First-principles data

Q: What does HSE06 with spin–orbit coupling give for BaN2Zr (No. 129)?
A: The undoped Seebeck coefficient (900 K) is -448 μV/K.

Q: What does r2SCAN with spin–orbit coupling give for CN2Pb (No. 62)?
A: The undoped Seebeck coefficient (900 K) is -237 μV/K.

Q: What does HSE06 with spin–orbit coupling give for AlGa2Te3 (No. 12)?
A: The undoped Seebeck coefficient (900 K) is -135 μV/K.

Task: estimate the r2SCAN with spin–orbit coupling result for In2MoO6 (No. 136) (remark: The undoped crystal's own electrons and holes change the coefficient by 10 μV/K or more up to 10¹⁸ per cm³ at 900 K, and the second set's often at heavier doping and lower temperature too. Those values hang on the gap, and on giving electrons and holes the same relaxation time. r2SCAN usually makes a gap too narrow. HSE06 gives these bands a gap of 2.32 eV).
Answer: undoped Seebeck coefficient (600 K) -651 μV/K

Task: estimate the HSE06 with spin–orbit coupling result for 2H-LiNbS2 (P63/mmc).
Answer: undoped Seebeck coefficient (c, 600 K) -216 μV/K

Q: What does r2SCAN with spin–orbit coupling give for Ba2GeP2 (No. 14) (remark: The undoped crystal's own electrons and holes change the coefficient by 10 μV/K or more up to 10¹⁸ per cm³ at 600 K and up to 10¹⁹ at 900 K, and the second set's often at heavier doping and lower temperature too. Those values, of which some even have their sign reversed, hang on the gap, and on giving electrons and holes the same relaxation time. r2SCAN usually makes a gap too narrow. HSE06 gives these bands a gap of 0.94 eV)?
A: The undoped Seebeck coefficient (300 K) is -431 μV/K.

Task: estimate the HSE06 with spin–orbit coupling result for AsS2 (No. 4).
Answer: undoped Seebeck coefficient (best conducting, 900 K) -539 μV/K, undoped Seebeck coefficient (second, 900 K) 194 μV/K and undoped Seebeck coefficient (third, 900 K) -100 μV/K

Q: What does r2SCAN with spin–orbit coupling give for As2Ge3Se6 (No. 166) (remark: The undoped crystal's own electrons and holes change the coefficient by 10 μV/K or more up to 10¹⁹ per cm³ at 600 K and up to 10²⁰ at 900 K, and the second set's often at heavier doping and lower temperature too. Those values hang on the gap, and on giving electrons and holes the same relaxation time. r2SCAN usually makes a gap too narrow. HSE06 gives these bands a gap of 0.54 eV)?
A: The undoped Seebeck coefficient (a, 600 K) is -4 μV/K, the undoped Seebeck coefficient (c, 300 K) is -66 μV/K, the undoped Seebeck coefficient (c, 600 K) is 298 μV/K and the undoped Seebeck coefficient (c, 900 K) is 246 μV/K.

Task: estimate the HSE06 with spin–orbit coupling result for Cd4HgS5 (No. 160).
Answer: undoped Seebeck coefficient (a, 900 K) -557 μV/K and undoped Seebeck coefficient (c, 900 K) -830 μV/K

Task: estimate the r2SCAN with spin–orbit coupling result for SrMg5Sb4 (P-3m1) (remark: The undoped crystal's own electrons and holes change the coefficient by 10 μV/K or more up to 10¹⁸ per cm³ at 600 K and up to 10¹⁹ at 900 K, and the second set's often at heavier doping and lower temperature too. Those values hang on the gap, and on giving electrons and holes the same relaxation time. r2SCAN usually makes a gap too narrow. HSE06 gives these bands a gap of 0.71 eV).
Answer: undoped Seebeck coefficient (300 K) -75 μV/K

Q: What does r2SCAN with spin–orbit coupling give for As3Ga5S3 (No. 25)?
A: The undoped Seebeck coefficient (a, 600 K) is 164 μV/K, the undoped Seebeck coefficient (b, 600 K) is -1200 μV/K and the undoped Seebeck coefficient (c, 600 K) is -628 μV/K.

Task: estimate the HSE06 with spin–orbit coupling result for SrSnS2 (P21/c).
Answer: undoped Seebeck coefficient (second, 900 K) 205 μV/K